In experiments on bulk GaN (zincblende, F-43m), the band gap is 3.3 eV (low temperature). With HSE06@PBE, we obtain for a beta-gallium nitride(110) slab (8.1 Å film) a calculated lowest direct band-gap energy E_dir of 2.832 eV.

With PBEsol, we obtain for N substituting for O in titanium dioxide-II [Pbcn] (1 in 16) a calculated energy of the lowest unoccupied state relative to the highest occupied state of 0.714 eV.

With PBEsol, we obtain for HfTiGe2 [Amm2] an a of 7.479 Å, a b-axis lattice constant of 3.802 Å and a unit-cell parameter c of 4.774 Å.

With PBE, we obtain for a (10-10) film of Nb2C (about 8 Å thick, with W for the outermost Nb) a WF of 4.06 eV.

With PBE+D3(BJ), we obtain for neutral Sn on the S site (next to 3 Zr) in ZrSnS2Te2 [P3m1] (24-atom cell) a density of states within about 0.4 eV of the Fermi energy of 0.459 states/eV per atom.

With PBE, we obtain for Zn substituting for Al in Ni2AlAs [Pmn21] (under -0.8% of biaxial strain in the (001) plane (on the ordered crystal's own axes), 12.5% Zn) an a of 3.483 Å, a b-axis lattice constant of 5.350 Å, a unit-cell parameter c of 5.798 Å, an average bond length at the dopant site (8 nearest neighbors) of 2.570 Å and a relative change in volume per atom of 0.224 %.

Calculations on Mn substituting for Si (next to 1 Ge and 3 Si) in ordered Si0.5Ge0.5 [R3m] (under +2.4% of biaxial strain in the (0001) plane ({111} on the underlying cubic axes), 25% Mn) with PBE yield a net μ_spin per cell of 3 μB and a largest atomic spin magnetic moment of 3.134 μB.

With PBE, we obtain for PtPd5Si3 [Amm2] an a of 3.538 Å, a b-axis lattice constant of 11.13 Å and a unit-cell parameter c of 6.620 Å.